DFT results

According to r2SCAN+D3(BJ)-ATM, Ti3Se4Te2 [#164] has a density of states N(E) averaged over approximately EF ± 0.4 eV of 0.355 states/eV per atom.
At the DFT (PBE) level, CoRuSi [#189] shows a density of states N(E) averaged over approximately EF ± 0.4 eV of 1.054 states/eV per atom, a DOS spin polarization near EF of -44.47 % and a maximum local spin moment of 1.335 Bohr magnetons.